Calculated properties

Compound & Space group & Case & Theory & Remark & net Bader charge of iodine [e] & Bader atomic volume of iodine [Å³] \\
\hline
Pt & Fm3̄m & migration of the I interstitial, on the way I takes a site of Pt and pushes that atom out, at the highest saddle for diffusion in three dimensions, I next to 6 Pt, host Pt displaced off the lattice sites & DFT-r2SCAN & run without spin, though r2SCAN would give the crystal moments & 0.81 & 15.0 \\
Ni₃Al & Pm3̄m & I bound to the Al vacancy, I next to 12 Ni & DFT-r2SCAN & run without spin, though r2SCAN would give the crystal moments & 0.03 & 17.0 \\
TaN & P6̄m2 & I at an interstitial site, most stable site, I takes a site of N and pushes that atom out, I next to 4 N and 6 Ta, host N displaced off the lattice sites & DFT-r2SCAN & - & -0.46 & 17.0 \\